Crystal; System; Method; Remark; out-of-plane ΔP at 1 MV/cm (softer polarity) [μC cm⁻²]; out-of-plane W_st at 1 MV/cm (softer field polarity) [J/cm³]
rutile-phase TiO₂ containing 2 Al in place of Ti and 1 vacant O site per 16 formula units; lowest arrangement found, (101) film strained 50% of the way to the lattice of SnO2, space group P1, the ideal rutile cell's axes, single domain at 0 K and fixed strain; DFT (LDA); "the same calculation in r2SCAN+rVV10 missed its lab check; the rutile cell can't hold a distortion that may lower it; for one orientation of the dopants; seems to include a switch that may be irreversible; the cell is polar, so this may be a frozen ferroelectric's response; r2SCAN+rVV10 missed a lab check of how strain shifts anatase's soft mode; undoped rutile TiO2 comes out much too soft"; 27.80; 4.73
SrTiO₃ with the perovskite structure; (001) film clamped to the lattice of LaNiO3, space group I4cm, pseudocubic axes a ≤ b, single domain at 0 K and fixed strain; DFT-PBEsol; "the same calculation in r2SCAN+rVV10 missed its lab check; the cell is polar, so this may be a frozen ferroelectric's response; r2SCAN+rVV10 missed a lab check of how strain shifts anatase's soft mode; omits the quantum motion that keeps real SrTiO3 non-polar"; 4.32; 2.26
rutile-structured TiO₂ with Ti-site co-substitution of 1 Al and 1 Ta per 8-f.u. supercell; pseudomorphic (101) film on RuO₂, lowest-energy arrangement identified, space group P1, parent rutile axes, single-domain constant-strain response at 0 K; DFT (LDA); "the same calculation in r2SCAN+rVV10 missed its lab check; for one orientation of the dopants; r2SCAN+rVV10 missed a lab check of how strain shifts anatase's soft mode; undoped rutile TiO2 comes out much too soft"; 9.47; 4.82
perovskite SrTiO3 with 1 Zr for Ti in 4 formula units; (001) film at -1% biaxial strain, space group P1, pseudocubic axes a ≤ b, single domain at 0 K and fixed strain; DFT-PBEsol; "the same calculation in r2SCAN+rVV10 missed its lab check; for one orientation of the dopants; the cell is polar, so this may be a frozen ferroelectric's response; its symmetry isn't settled; r2SCAN+rVV10 missed a lab check of how strain shifts anatase's soft mode; omits the quantum motion that keeps real SrTiO3 non-polar"; 4.42; 2.23
KNbO₃ with the perovskite structure; film with -3% equibiaxial strain in the (001) plane, P4mm symmetry, axes a_pc ≤ b_pc, monodomain, cell fully clamped, 0 K; r2SCAN+rVV10 with PBEsol's Born charges and ε∞; "this method missed its lab check; the cell is polar, so this may be a frozen ferroelectric's response; r2SCAN+rVV10 missed a lab check of how strain shifts anatase's soft mode"; 0.95; 0.48
BaTiO₃ with the perovskite structure; (111) film clamped to the lattice of SrRuO3, space group R3m, pseudocubic axes a ≤ b ≤ c, single domain at 0 K and fixed strain; DFT-PBEsol; "the same calculation in r2SCAN+rVV10 missed its lab check; the cell is polar, so this may be a frozen ferroelectric's response; r2SCAN+rVV10 missed a lab check of how strain shifts anatase's soft mode"; 6.61; 3.60
SrTiO₃ with the perovskite structure; (110) film at -3% biaxial strain, space group Imm2, pseudocubic axes a ≤ b, single domain at 0 K and fixed strain; DFT-PBEsol; "the same calculation in r2SCAN+rVV10 missed its lab check; functionals disagree on whether it's polar; seems to include a switch that may be irreversible; the cell is polar, so this may be a frozen ferroelectric's response; r2SCAN+rVV10 missed a lab check of how strain shifts anatase's soft mode; omits the quantum motion that keeps real SrTiO3 non-polar"; 37.72; 4.38
rutile-phase TiO₂ containing 2 Y in place of Ti and 1 vacant O site per 8 formula units; most stable configuration found, (110)-oriented film, +2% in-plane biaxial strain, Imm2 symmetry, axes of the ideal rutile cell (a ≤ b), monodomain at 0 K and fixed strain; DFT (LDA); "the same calculation in r2SCAN+rVV10 missed its lab check; for one orientation of the dopants; r2SCAN+rVV10 missed a lab check of how strain shifts anatase's soft mode; undoped rutile TiO2 comes out much too soft"; 1.20; 0.60
Ti-site-substituted SrTiO₃ in the perovskite structure (1 Hf per 4 f.u.); monodomain P1 phase in a (110) film, misfit strain u_m = -2%, pseudocubic axes a ≤ b, constant-strain conditions, T = 0 K; DFT-PBEsol; "the same calculation in r2SCAN+rVV10 missed its lab check; for one orientation of the dopants; seems to include a switch that may be irreversible; the cell is polar, so this may be a frozen ferroelectric's response; r2SCAN+rVV10 missed a lab check of how strain shifts anatase's soft mode; omits the quantum motion that keeps real SrTiO3 non-polar"; 33.06; 2.44
CaTiO₃ with the perovskite structure; (111) film clamped to the lattice of SrRuO3, space group Pc, pseudocubic axes a ≤ b ≤ c, single domain at 0 K and fixed strain; DFT (LDA); "the same calculation in r2SCAN+rVV10 missed its lab check; seems to include a switch that may be irreversible; the cell is polar, so this may be a frozen ferroelectric's response; r2SCAN+rVV10 missed a lab check of how strain shifts anatase's soft mode; r2SCAN+rVV10 overestimates undoped CaTiO3's permittivity"; 22.20; 9.67
perovskite SrTiO3 with 3 Ba for Sr in 4 formula units; lowest arrangement found, (110) film clamped to the lattice of SrRuO3, space group Pmm2, pseudocubic axes a ≤ b, single domain at 0 K and fixed strain; DFT-PBEsol; "the same calculation in r2SCAN+rVV10 missed its lab check; for one orientation of the dopants; the cell is polar, so this may be a frozen ferroelectric's response; r2SCAN+rVV10 missed a lab check of how strain shifts anatase's soft mode; omits the quantum motion that keeps real SrTiO3 non-polar"; 5.31; 2.84
rutile TiO₂ supercell (8 formula units) with 1 Al substituting for Ti and 1 F for O; lowest-energy config. found, film: (110), biaxial strain: +2%, SG P1, axes: ideal rutile with a ≤ b, single domain, const. strain, T = 0 K; DFT-PBEsol; "the same calculation in r2SCAN+rVV10 missed its lab check; the cell is polar, so this may be a frozen ferroelectric's response; r2SCAN+rVV10 missed a lab check of how strain shifts anatase's soft mode; undoped rutile TiO2 comes out much too soft"; 9.05; 4.86